Simulation summary

A sheet of TiMo4S8Se2 (Cm) (1 layer) was studied in rVV10 (remark: doubtful), where its ionization energy equals 5.85 eV.